Computed values

Task: estimate the GGA-PBEsol result for KHg2PSe4 (I222) (remark: without LO-TO splitting).
Answer: ω_max(Γ) 406 cm^-1